First-principles data

r2SCAN meta-GGA run on Pca2₁ HfO2 with 6.25% Dy on cation sites, compensated by vacancies on 1.56% of O sites, stress-free, one Hf30Dy2O63 SQS, most favourable unconstrained ferroelectric reversal path identified in a cell of 32 f.u. (remark: not checked against measurements) finished: switching barrier = 55.4 meV per formula unit
r²SCAN+rVV10 run on polar orthorhombic (Pca21) ZrO2 with Gd on 6.25% of the cation sites and compensating vacancies on 1.56% of the O sites, (111) film at -1% biaxial strain, one quasi-random Zr30Gd2O63 cell, uniform polarization reversal with the polar and spacer layers swapping roles (remark: not checked against measurements) finished: switching barrier = 21.4 meV per formula unit, energy of the reversed state relative to the start, with the dopants left in place = 9.0 meV per formula unit, spontaneous polarization (half the charge switched along c) = 49.6 μC/cm², spontaneous polarization (normal to the film) = 29.1 μC/cm²
HSE06 on r²SCAN+rVV10 geometries run on polar o-HfO2 with 6.25% of the cations replaced by Si, film orientation (111), biaxial strain 0%, one Hf30Si2O64 SQS, switching path: uniform, polar ↔ spacer layer swap (remark: not checked against measurements; may be too low, as this method's own top may lie elsewhere; another path to the same state is lower) finished: switching barrier = 10.4 meV per formula unit
DFT (PBEsol) run on polar o-Hf0.5Zr0.5O2 with 6.25% of the cations replaced by Ti, stress-free, one Hf15Zr15Ti2O64 SQS, most favourable unconstrained ferroelectric reversal path identified in a cell of 32 f.u. (remark: not checked against measurements) finished: switching barrier = 50.1 meV per formula unit
r²SCAN+rVV10 run on polar orthorhombic (Pca21) ZrO2 with La on 6.25% of the cation sites, Ge on 3.12% of the cation sites and compensating vacancies on 1.56% of the O sites, stress-free, one quasi-random Zr29La2GeO63 cell, lowest unconstrained path found for polarization reversal in 32 formula units (remark: not checked against measurements; its saddle is one of uniform reversal) finished: switching barrier = 20.3 meV per formula unit
r2SCAN meta-GGA run on Al0.67Sc0.33N (wurtzite), Lu content 4.17% of cation sites, 0 GPa, one Al30Sc16Lu2N48 quasirandom supercell, spatially uniform +P to −P switching through P6_3/mmc (remark: not checked against measurements) finished: switching barrier = 89.3 meV per formula unit, energy of the reversed state relative to the start, with the dopants left in place = 0.6 meV per formula unit, spontaneous polarization (half the charge switched along c) = 107.0 μC/cm²
HSE06 on r²SCAN+rVV10 geometries run on wurtzite Al0.83Sc0.17N with Lu on 8.33% of the cation sites, stress-free, one quasi-random Al36Sc8Lu4N48 cell, lowest unconstrained path found for polarization reversal in 48 formula units (remark: not checked against measurements) finished: switching barrier = 62.2 meV per formula unit
DFT (PBEsol) run on GaN (wurtzite), Y content 33.3% of cation sites, (0001) epitaxial film, biaxial strain of 0%, alloy modelled by one Ga32Y16N48 SQS, spatially uniform P reversal passing through hexagonal BN-like layers (remark: not checked against measurements) finished: switching barrier = 306.0 meV per formula unit, energy of the reversed state relative to the start, with the dopants left in place = 0.3 meV per formula unit
r2SCAN meta-GGA run on polar o-ZrO2 co-doped with cation-site Nb (3.12%) and anion-site N (1.56%), cell relaxed to zero stress, single Zr31NbO63N SQS, all units switched together via the tetragonal structure (remark: not checked against measurements) finished: switching barrier = 37.7 meV per formula unit, energy of the reversed state relative to the start, with the dopants left in place = -0.2 meV per formula unit, spontaneous polarization (half the charge switched along c) = 51.3 μC/cm²
DFT-LDA run on GaN (wurtzite), Y content 33.3% of cation sites, stress-free, one Ga32Y16N48 SQS, most favourable unconstrained ferroelectric reversal path identified in a cell of 48 f.u. (remark: not checked against measurements) finished: switching barrier = 55.7 meV per formula unit
DFT (PBEsol) run on polar o-HfO2 with 9.38% of the cations replaced by Ce, no applied stress, one quasirandom Hf29Ce3O64 supercell, single-domain homogeneous reversal, Pbcm-mediated, O crossing from one side of the cation planes to the other (remark: not checked against measurements) finished: switching barrier = 163.5 meV per formula unit, energy of the reversed state relative to the start, with the dopants left in place = -0.2 meV per formula unit, spontaneous polarization (half the charge switched along c) = 70.5 μC/cm²
HSE06 on r²SCAN+rVV10 geometries run on polar orthorhombic (Pca21) HfO2 with La on 6.25% of the cation sites and F on 3.12% of the anion sites, stress-free, one quasi-random Hf30La2O62F2 cell, uniform polarization reversal with oxygen crossing the cation planes, through Pbcm (remark: not checked against measurements) finished: switching barrier = 193.3 meV per formula unit
DFT-LDA run on polar o-Hf0.5Zr0.5O2 with 6.25% of the cations replaced by Ge, (111)-oriented film at +1% biaxial strain, single Hf15Zr15Ge2O64 special quasirandom structure, lowest unconstrained polarization-switching path found for 32 formula units (remark: not checked against measurements; the saddle is unconfirmed) finished: switching barrier = 17.4 meV per formula unit
r²SCAN+rVV10 run on polar orthorhombic (Pca21) ZrO2 with Ce on 6.25% of the cation sites, with the dopants filling adjacent cation planes in turn, normal to the polar phase's b axis, stress-free, Zr30Ce2O64 cell, uniform polarization reversal with the polar and spacer layers swapping roles (remark: not checked against measurements) finished: switching barrier = 34.0 meV per formula unit, energy of the reversed state relative to the start, with the dopants left in place = -0.1 meV per formula unit, spontaneous polarization (half the charge switched along c) = 51.3 μC/cm²
r2SCAN meta-GGA run on wurtzite AlN with Ca on 8.33% of the cation sites and Si on 8.33% of the cation sites, (0001) film at +2% biaxial strain, one quasi-random Al40Ca4Si4N48 cell, uniform polarization reversal through the layered hexagonal structure (remark: not checked against measurements) finished: switching barrier = 328.4 meV per formula unit, energy of the reversed state relative to the start, with the dopants left in place = 2.6 meV per formula unit, spontaneous polarization (half the charge switched along c) = 123.4 μC/cm²
DFT-LDA run on polar orthorhombic Hf0.5Zr0.5O2 (space group Pca2_1) with 6.25% of the cations replaced by Ca and 12.5% by Nb, cell relaxed to zero stress, single Hf13Zr13Nb4Ca2O64 SQS, all units switched together via the tetragonal structure (remark: not checked against measurements; the tetragonal structure is no minimum here, so the path may pass by others) finished: switching barrier = 44.4 meV per formula unit, energy of the reversed state relative to the start, with the dopants left in place = -15.4 meV per formula unit, spontaneous polarization (half the charge switched along c) = 56.7 μC/cm²
r2SCAN meta-GGA run on Pca2₁ Hf0.5Zr0.5O2 with 3.12% Sr on cation sites, compensated by vacancies on 1.56% of O sites, unstressed, a single quasi-random Zr16Hf15SrO63 supercell, uniform P reversal in which polar and spacer layers trade places (remark: not checked against measurements) finished: switching barrier = 55.2 meV per formula unit, energy of the reversed state relative to the start, with the dopants left in place = 18.3 meV per formula unit, spontaneous polarization (half the charge switched along c) = 47.1 μC/cm²
HSE06 on r²SCAN+rVV10 geometries run on Mg and Hf co-doped wurtzite GaN (8.33% and 8.33% of cation sites, respectively), stress-free, one Ga40Mg4Hf4N48 SQS, most favourable unconstrained ferroelectric reversal path identified in a cell of 48 f.u. (remark: not checked against measurements) finished: switching barrier = 93.4 meV per formula unit
DFT-LDA run on polar o-Hf0.5Zr0.5O2 with 6.25% of the cations replaced by Ce, (001) epitaxial film, biaxial strain of -2%, alloy modelled by one Hf15Zr15Ce2O64 SQS, spatially uniform switching via a tetragonal structure (remark: not checked against measurements) finished: switching barrier = 40.4 meV per formula unit, energy of the reversed state relative to the start, with the dopants left in place = 2.6 meV per formula unit, spontaneous polarization (half the charge switched along c) = 58.4 μC/cm²
DFT (PBEsol) run on ZnO (wurtzite), Be content 25% of cation sites, stress-free, one Zn36Be12O48 SQS, most favourable unconstrained ferroelectric reversal path identified in a cell of 48 f.u. (remark: not checked against measurements) finished: switching barrier = 46.9 meV per formula unit
HSE06 on r²SCAN+rVV10 geometries run on wurtzite AlN with Ca on 16.7% of the cation sites and Si on 16.7% of the cation sites, stress-free, one quasi-random Al32Ca8Si8N48 cell, lowest unconstrained path found for polarization reversal in 48 formula units (remark: not checked against measurements) finished: switching barrier = 63.3 meV per formula unit
DFT-LDA run on Al-doped ferroelectric orthorhombic HfO2 (Pca2_1, 12.5% of cation sites) with charge-compensating vacancies on 3.12% of the O sites and the dopants successively filling adjacent cation planes perpendicular to the a axis, stress: 0, cell: Hf28Al4O62, polarization reversal path: lowest found without constraints, formula units switched: 32 (remark: not checked against measurements) finished: switching barrier = 27.5 meV per formula unit
DFT-LDA run on scandium-doped wurtzite GaN, 33.3% of cation sites, column-ordered along the c direction, stress: 0, cell: Ga32Sc16N48, polarization reversal path: lowest found without constraints, formula units switched: 48 (remark: not checked against measurements) finished: switching barrier = 91.1 meV per formula unit
DFT (PBEsol) run on ZrO2 in the polar orthorhombic Pca2_1 structure with Ta replacing 12.5% of the cations and 3.12% of the cation sites left empty for charge compensation, stress-free, one Zr27Ta4O64 SQS, most favourable unconstrained ferroelectric reversal path identified in a cell of 32 f.u. (remark: not checked against measurements) finished: switching barrier = 31.6 meV per formula unit
HSE06 on r²SCAN+rVV10 geometries run on w-AlN with 18.8% Si and 6.25% compensating vacancies on the cation sublattice, 0 GPa, one Al36Si9N48 quasirandom supercell, spatially uniform +P to −P switching through P6_3/mmc (remark: not checked against measurements) finished: switching barrier = 228.7 meV per formula unit
r²SCAN+rVV10 run on polar orthorhombic Hf0.5Zr0.5O2 (space group Pca2_1) with 6.25% of the cations replaced by Al and 6.25% by Ta, stress-free, one Hf14Zr14Al2Ta2O64 SQS, most favourable unconstrained ferroelectric reversal path identified in a cell of 32 f.u. (remark: not checked against measurements) finished: switching barrier = 27.3 meV per formula unit
DFT (PBEsol) run on Pca2₁ HfO2 with 3.12% Sr on cation sites, compensated by vacancies on 1.56% of O sites, (001) film, -2% biaxial strain, Hf31SrO63 SQS cell, homogeneous polarization switching via Pbcm with O crossing the cation planes (remark: not checked against measurements) finished: switching barrier = 141.0 meV per formula unit, energy of the reversed state relative to the start, with the dopants left in place = -0.2 meV per formula unit, spontaneous polarization (half the charge switched along c) = 64.7 μC/cm²
r2SCAN meta-GGA run on Mg and Ta co-doped wurtzite AlN (16.7% and 8.33% of cation sites, respectively), (0001)-oriented film at +3% biaxial strain, single Al36Mg8Ta4N48 special quasirandom structure, lowest unconstrained polarization-switching path found for 48 formula units (remark: not checked against measurements) finished: switching barrier = 65.6 meV per formula unit
DFT (PBEsol) run on Pca2₁ ZrO2 with 3.12% Ba on cation sites, compensated by vacancies on 1.56% of O sites, stress-free, one Zr31BaO63 SQS, most favourable unconstrained ferroelectric reversal path identified in a cell of 32 f.u. (remark: not checked against measurements) finished: switching barrier = 43.5 meV per formula unit
DFT (PBEsol) run on polar orthorhombic (Pca21) HfO2, (001) film at +2% in-plane biaxial strain, single-domain switching, cross-plane oxygen motion through Pbcm (remark: not checked against measurements) finished: switching barrier = 171.2 meV per formula unit, spontaneous polarization (half the charge switched along c) = 70.3 μC/cm²
HSE06 on r²SCAN+rVV10 geometries run on Pca2₁ HfO2 with Zr on 75% of cation sites, the dopants filling neighbouring cation planes one after another along a, unclamped Zr24Hf8O64 supercell, homogeneous polarization inversion that interconverts the polar and nonpolar layers (remark: not checked against measurements; may be too low, as this method's own top may lie elsewhere; another path to the same state is lower) finished: switching barrier = 51.4 meV per formula unit
r2SCAN meta-GGA run on AlN (wurtzite), La content 4.17% of cation sites, stress-free, one Al46La2N48 SQS, most favourable unconstrained ferroelectric reversal path identified in a cell of 48 f.u. (remark: not checked against measurements) finished: switching barrier = 75.4 meV per formula unit